Simulation summary

Formula & Case & Functional & Remark & Binding energy of the occupied level numbered 8 from the HOMO, degenerate sets counted once [eV] & Binding energy of the occupied level numbered 9 from the HOMO, degenerate sets counted once [eV] & Binding energy of the occupied level numbered 10 from the HOMO, degenerate sets counted once [eV] & Binding energy of the occupied level numbered 11 from the HOMO, degenerate sets counted once [eV] & Binding energy of the occupied level numbered 12 from the HOMO, degenerate sets counted once [eV] & Binding energy of the occupied level numbered 13 from the HOMO, degenerate sets counted once [eV] \\
\hline
gaseous In(CH2SiMe3)Cl2 & name: dichloro(trimethylsilylmethyl)indium & G0W0@ωB97X-D3(BJ)//ωB97X-D3(BJ) & not checked against measurements & 14.5 & 15.0 & 15.2 & 16.1 & 21.7 & 22.5 \\
gaseous GaMe2(iPr-amd) & name: (N,N'-diisopropylacetamidinato)dimethylgallium & G0W0@ωB97X-D3(BJ)//ωB97X-D3(BJ) & not checked against measurements & 12.7 & 13.0 & 13.2 & 13.2 & 13.7 & 14.3 \\